Calculated properties

Q: What does r2SCAN+rVV10 give for rhombohedral TiSe2 [R-3m]?
A: The reflectance at a wavelength of 450 nm is 27 %, the reflectance at a wavelength of 550 nm is 28 %, the reflectance at a wavelength of 633 nm is 46 % and the reflectance at a wavelength of 650 nm is 48 %.

Q: What does r2SCAN+rVV10 give for CaZrSe3 [Pnma]?
A: The a-axis hole mass m_h,a is 0.35 m_e, the effective hole mass parallel to b is 0.85 m_e and the m*_h,∥c is 1.8 m_e.

Task: estimate the r2SCAN+rVV10 result for monoclinic Rb2Pb2USe6 [C2/m].
Answer: m_e* (DOS) 30 m_e, N_C (300 K) 4.2e+21 cm⁻³, ΔE to next CB 0.22 eV, effective mass of holes 1.1 m_e, valence-band density-of-states effective mass 2.3 m_e and N_V (300 K) 8.5e+19 cm⁻³

Task: estimate the r2SCAN result for orthorhombic Cr5FeRh6 [Immm].
Answer: E_f -0.16 eV atom⁻¹

Task: estimate the r2SCAN+U result for Na4LiVCl8 [Cmmm].
Answer: electron band mass 34.00 m_e

Task: estimate the r2SCAN result for cubic ScMgPtAu [F-43m].
Answer: reflectance at a wavelength of 450 nm 40 %, reflectance at a wavelength of 550 nm 51 %, reflectance at a wavelength of 633 nm 74 % and reflectance at a wavelength of 650 nm 78 %

Task: estimate the r2SCAN+rVV10 result for rhombohedral Ag2PtBr6 [R-3].
Answer: 4d-projected electron count per Ag site in the occupied bands 9.9, normalized first moment of the occupied Ag 4d projected density of states about the VBM -1.98 eV, 5d-projected electron count per Pt site in the occupied bands 8.3, normalized first moment of the occupied Pt 5d projected density of states about the VBM -3.93 eV, 4p-projected electron count per Br site in the occupied bands 5.3 and normalized first moment of the occupied Br 4p projected density of states about the VBM -2.52 eV

Q: What does r2SCAN give for hexagonal Mg6RhSb2 [P-62m]?
A: The unscreened plasma frequency is 4.18 eV, the rms band velocity at the Fermi level is 6.46 ×10⁵ m/s, the ρ_0 × λ is 18.9 ×10⁻¹⁶ Ω m², the ω_p,min is 4.17 eV, the ħω_p (max) is 4.18 eV and the resistivity–mean free path product along the best axis is 18.3 ×10⁻¹⁶ Ω m².